Q: What does HSE06 give for a vacancy–S defect pair (V_Ga–S_N) in gallium nitride (charge 0, spin 1, about C1 symmetry, nucleus: Ga with 4 N at 1.93 to 1.96 Å, 1.93 Å from the atom with the most spin, the higher in isotropic coupling's size of 2 such) (remark: the isotropic part lacks core polarization)?
A: The Fermi contact term for ⁶⁹Ga is -50.2 MHz and the ⁶⁹Ga anisotropic hyperfine parameter b (A∥ = a + 2b) is 0.47 MHz.

Q: What does DD-PBE0 on HSE06 geometries give for a Zn–Ca defect pair (Zn_Ga–Ca_Ga) in monoclinic gallium oxide (charge -1, spin 1/2, on the Ga site with 4 O at a mean 1.84 Å and the Ga site with 6 O at a mean 2.00 Å, about C1 symmetry, nucleus: Ga with 4 O at 1.81 to 1.86 Å, 1.86 Å from the atom with the most spin) (remark: the isotropic part lacks core polarization)?
A: The Fermi contact term for ⁶⁹Ga is -77.7 MHz and the ⁶⁹Ga anisotropic hyperfine parameter b (A∥ = a + 2b) is -1.07 MHz.